{"formula": "SiH3CH3/Si-terminated TaSi2(10-12) with an I precoverage of 6.5 nm⁻²", "case": "supercell area of 1.53 nm²", "xc": "RPBE//rev-vdW-DF2", "remark": "a rough estimate, and no saddle; the path's top lies elsewhere", "energy to press the molecule through the layer, relative to the gas [eV]": 2.65}
{"formula": "the intermediate in the aqueous cleavage of the Si-Br bond of Si(SiH3)3-Br (a cluster model of silicon after a halogen's etch) by HF2⁻", "case": "1 further explicit water, etchant at 1 mol/L, associative path; at this point: adduct", "xc": "ωB97M-V/SMD//B3LYP-D4", "Si-Br Wiberg bond order (bond to the leaving group)": 0.31, "intrinsic atomic orbital charge on the central Si [e]": 0.39, "intrinsic atomic orbital charge on the leaving Br [e]": -0.66, "Si-F Wiberg bond order (new bond)": 0.41}
{"formula": "gallium antimonide", "case": "point defect Gd_Ga, μi = μi(pure element) for every species", "xc": "r2SCAN+rVV10 with HSE06 band edges", "remark": "an unsure finite-size correction; the guest's 4f shell is frozen; not checked against measurements", "formation energy with Fermi level in mid gap [eV]": -0.06, "most stable charge with Fermi level in mid gap [e]": 0.00}
{"formula": "gallium(III) arsenide", "sg": "F-43m", "case": "substitutional Ge on the As site at the Ga-core undissociated 60° dislocation, Burgers vector 1/2⟨110⟩, line along ⟨110⟩, glide plane (111), core structure: glide set, with a 5/7 ring and a single period, one defect per 16.0 Å of line", "xc": "DFT-r2SCAN", "distance from Ge to its nearest atom (in the bulk, charge -1) [Å]": 2.40, "Löwdin charge of Ge (in the bulk, charge -1) [e]": -0.16}
{"formula": "aluminum nitride", "case": "point defect Pd_Al, charge -1, spin 1, about Cs symmetry, nucleus: N with 4 Al at 1.90 to 1.91 Å, 3.04 Å from the atom with the most spin", "xc": "DFT-HSE06", "principal ¹⁴N hyperfine value (smallest in size) [MHz]": 3.36, "principal ¹⁴N hyperfine value (middle in size) [MHz]": 3.50, "principal ¹⁴N hyperfine value (largest in size) [MHz]": 5.86, "core-polarization part of the isotropic ¹⁴N hyperfine coupling [MHz]": -0.69}
{"formula": "WF6 on α-cristobalite SiO2 (101) with 4.9 Si-H groups per square nanometre", "case": "associative (non-dissociative) adsorption at 0.61 nm⁻²", "xc": "r2SCAN+rVV10", "deformation energy of the surface [eV]": 0.00, "deformation energy of the adsorbate [eV]": 0.00, "interaction energy of the deformed adsorbate and surface [eV]": -0.28, "nonlocal dispersion term of the adsorption energy [eV]": -0.20}
{"formula": "polar orthorhombic (Pca21) Hf0.25Zr0.75O2 with Ge on 3.12% of the cation sites", "case": "zero stress, one Zr24Hf7GeO64 SQS supercell, coherent switching, oxygen moving across the cation planes, Pbcm pathway", "xc": "HSE06 on r2SCAN+rVV10 geometries", "computed band gap (at the transition state) [eV]": 5.23}
{"formula": "m-hafnium dioxide", "case": "W_Hf–Va_Hf complex, spin-1/2 center with charge -1 and roughly C1 symmetry", "xc": "DFT-HSE06", "remark": "this charge is never the stable one", "net spin on all the Hf atoms [electrons]": -0.02, "net spin on all the O atoms [electrons]": 1.02, "net spin on all the W atoms [electrons]": 0.00}
{"formula": "HfSiO4", "sg": "I41/amd", "case": "B on Si's site next to F on O's site, charge 0", "xc": "DFT-r2SCAN", "remark": "such values missed their lab check", "initial-state O 1s binding-energy shift from the perfect crystal (one atom 3.8 Å from the defect's centre, the higher in value of 2 sorts there) [eV]": 0.16, "initial-state O 1s binding-energy shift from the perfect crystal (one atom 4.0 Å from the defect's centre) [eV]": -0.05, "initial-state O 1s binding-energy shift from the perfect crystal (one atom 5.0 Å from the defect's centre) [eV]": 0.10}
{"formula": "Ga vacancy near the GaN(1-100)/SiO2 interface", "case": "4.3 Å from the interface 2 plane, in GaN, coordinated to 4 N", "xc": "DFT-HSE06", "remark": "one site in one model; a metastable level; the defect moves or rebonds away from this site; not converged with the cell's size; this method missed its lab check", "vertical level above valence band of GaN (charge +3 to +2) [eV]": 2.10, "relaxation energy after the vertical transition (charge +3 to +2) [eV]": 0.96, "vertical level above valence band of GaN (charge +2 to +3) [eV]": 0.16, "relaxation energy after the vertical transition (charge +2 to +3) [eV]": 0.99, "mass-weighted displacement ΔQ between the charge states (+3/+2) [amu^½ Å]": 4.6}
{"formula": "Mg ad-cluster of 6 atoms on Ir(111)", "case": "lowest-energy 3D or upright configuration", "xc": "r2SCAN+rVV10", "shortest Mg-Mg distance within the cluster [Å]": 2.95, "shortest distance to a surface Ir atom [Å]": 2.59, "net Bader charge on the cluster [e]": 5.49, "net Hirshfeld spin moment on the cluster [μB]": 0.0, "adhesion energy against the free cluster frozen in this shape (positive if bound) [eV]": 13.22}
{"formula": "non-crystalline Ga-Zn oxide of metal composition Ga:Zn = 2:1", "case": "Ga atom (bonded to 4 O; 3.47 Å from the defect) at interstitial H (charge -1; as a hydroxyl; nearest metals Ga at 2.4 Å, Ga at 2.5 Å, Ga at 2.6 Å, Ga at 2.8 Å and Zn at 3.0 Å)", "xc": "LAK on r2SCAN geometries", "remark": "such values missed their lab check; a learned potential made the glass; metals trap two of the electrons; includes a lasting rearrangement of the glass", "quadrupole coupling C_Q of ⁷¹Ga [MHz]": 14.0}